DFT results

Task: estimate the r2SCAN+U result for BaNi(PO4)2 (P-3).
Answer: nearest neighbours (P–O) 1.52 Å, nearest neighbours (Ni–O) 1.86 Å and nearest neighbours (Ba–O) 2.83 Å

Task: estimate the r2SCAN+rVV10 result for Hg2NaF8 (C2/m).
Answer: nearest neighbours (Hg–F) 1.96 Å and nearest neighbours (Na–F) 2.18 Å

Q: What does r2SCAN+rVV10 give for BeLaCsSe3 (Cmcm)?
A: The nearest neighbours (Be–Se) is 2.21 Å, the nearest neighbours (La–Se) is 2.94 Å and the nearest neighbours (Cs–Se) is 3.62 Å.

Task: estimate the r2SCAN+rVV10 result for Na3USn2Te6 (C2/m).
Answer: nearest neighbours (U–Te) 3.01 Å, nearest neighbours (Sn–Te) 3.14 Å and nearest neighbours (Na–Te) 3.20 Å

Task: estimate the r2SCAN+rVV10 result for Ag3OsBr2Cl6 (C2/m).
Answer: nearest neighbours (Os–Cl) 2.32 Å and nearest neighbours (Ag–Br) 2.63 Å

Task: estimate the r2SCAN+rVV10 result for SrPd2Bi2 (C2/m).
Answer: nearest neighbours (Pd–Bi) 2.72 Å and nearest neighbours (Sr–Pd) 3.44 Å

Q: What does r2SCAN+U+rVV10 give for TlWOCl4 (C2/m)?
A: The nearest neighbours (W–O) is 1.89 Å, the nearest neighbours (W–Cl) is 2.37 Å and the nearest neighbours (Tl–Cl) is 3.20 Å.

Q: What does r2SCAN+U give for KCaNpBr6 (P-31c)?
A: The nearest neighbours (Ca–Br) is 2.90 Å, the nearest neighbours (Np–Br) is 2.92 Å and the nearest neighbours (K–Br) is 3.31 Å.